Calculated properties

Hf1 Li2 Na2 O4 (001) (C2/m, no. 12), thickness t = 6.1 Å by HSE06 => theoretical smallest direct gap 4.319 eV
Cu1 Hf1 Se3 Tl1 (Cmcm, no. 63), neutral Tl monovacancy, 36-atom simulation cell, with respect to the elemental phases by PBEsol => formation energy 0.79 eV
LuCuO2 (R-3m), (11-20) surface, 3.4 Å film by HSE06 => ionization energy 5.71 eV
anti-NiAs-type NbN by OFR2 => density of states within about 0.4 eV of the Fermi level 0.206 states/eV per atom
TaW3S6Se2 (P-6m2) by rVV10 => volume 19.6 Å³ per atom
Be1 Cu1 Ga1 Se4 Zn1 (I-4, no. 82) by PBEsol => formation energy -0.59 eV per atom
CsTlTcFCl5 (Imm2) by PBEsol (remark: doubtful: the average over energy may be far from the value at the Fermi level itself, and can even change the other way) => density of states within about 0.4 eV of the Fermi level 0.877 states/eV per atom
Cu3 Ni5 (R-3m, no. 166), neutral Cu on the Ni site (site 2 of 3), nickel-rich, 32 atoms/cell by PBEsol => formation energy -0.20 eV
As1 Ga1 Na1 (C2/m, no. 12) by HSE06 => formation energy -0.47 eV per atom
VTa2NbC4 (R-3m), (11-20) surface, 7.7 Å film by r2SCAN+SOC => density of states within about 0.2 eV of the Fermi level 0.498 states/eV per atom
H4 I1 P1 (P4/nmm, no. 129) by DSH => theoretical widest gap near the Fermi level 5.782 eV, theoretical gap between filled and empty levels 5.782 eV
In1 N1 Ti3 (Cmmm, no. 65), B incorporated on the N sublattice, 1/6 substitution by PET-OMat-S (machine-learned potential) => substitution energy 2.99 eV
Al1 Ta1 (I4_1/amd, no. 141), Ga incorporated on the Al sublattice, 1/18 substitution by HSEsol => density of states within about 0.4 eV of the Fermi level 0.443 states/eV per atom
Pb4 S2 Se1 Te1 (P-1, no. 2), I incorporated on the Te sublattice, 1/4 substitution by PBEsol => substitution energy -0.14 eV
Al7 As4 P3 (R3m, no. 160), neutral As monovacancy (site 4 of 4), 42-atom simulation cell, with respect to the elemental phases by LDA (remark: doubtful: it includes the strain energy of another functional's geometry) => formation energy 4.09 eV
Sc6Cd5Si (Cmmm) by r2SCAN => volume 21.0 Å³ per atom
Au1 Ba2 Ge3 In4 (P-4m2, no. 115), neutral Ba monovacancy, supercell of 30 atoms by r2SCAN => mean outward shift of the defect site's first shell of neighbours -0.025 Å, largest shift of a host atom 0.183 Å
Pt2 Sn1 Y2 (100) (P4/mbm, no. 127), thickness t = 3.8 Å by r2SCAN => theoretical band gap 0.00 eV
Ge1 Ir2 La1 P1 (P4/nmm, no. 129), neutral P on the Ir site (4-fold site), 30-atom simulation cell, with respect to the elemental phases by HSE06 (remark: doubtful: it includes the strain energy of another functional's geometry) => formation energy 1.38 eV
Ca1 Pd2 Sb1 (Pnma, no. 62) by LDA => theoretical band gap 0.00 eV
GdPd2Si (Pnma), (100) surface, 7.3 Å film by HSE06 => density of states within about 0.2 eV of the Fermi level 0.375 states/eV per atom, spin polarisation near the Fermi level 26.30 %, largest spin moment on one atom 7.172 μB
Co1 Mn1 Pt1 Ti1 (F-43m, no. 216) by PBEsol => lattice constant a 6.010 Å
scheelite HfGeO4, Au incorporated on the Ge sublattice, 1/4 substitution by HSE06 => lattice constant c 10.48 Å, mean distance from the doped site to its 4 nearest neighbours 1.976 Å, change in volume per atom 2.876 %
Cr1 In1 O3 (001) (Pnma, no. 62), thickness t = 7.7 Å by PBEsol+SOC (remark: not the ground state; doubtful: it includes the strain energy of another functional's geometry) => surface energy 1.55 J/m²
Br3 In1 Sn1 (10-11) (R-3, no. 148), thickness t = 12.8 Å by WC (remark: doubtful: it includes the strain energy of another functional's geometry) => surface energy 0.19 J/m²
Ag1 La1 Mg2 (F-43m, no. 216), Sr incorporated on the La sublattice, 1/8 substitution by HSE06 => density of states within about 0.4 eV of the Fermi level 0.543 states/eV per atom
Ca2 Ga1 Si1 (010) (Amm2, no. 38), thickness t = 6.6 Å by PBEsol => work function 3.44 eV
Pb1 Se1 Te1 Zn1, 2D form by r2SCAN => lattice constant a 4.266 Å, height between the outermost atoms 4.987 Å
AgGaP2Se4S2 (C2) by r2SCAN => hole mass (harmonic mean over directions) 1.026 m_e, median energy of the optical transitions 5.153 eV
Pb1 Te2 (001) (Pa-3, no. 205), thickness t = 7.6 Å by HSE06 (remark: doubtful: it includes the strain energy of another functional's geometry) => surface energy 0.10 J/m²
Bi1 Cu1 Ge1 Y2 (P6_3/mmc, no. 194), Ta incorporated on the Y sublattice, 1/12 substitution by PBEsol => density of states within about 0.4 eV of the Fermi level 0.360 states/eV per atom
Ir1 Pt3 Sb8 (0001) (R-3, no. 148), thickness t = 3.7 Å by r2SCAN => work function 4.58 eV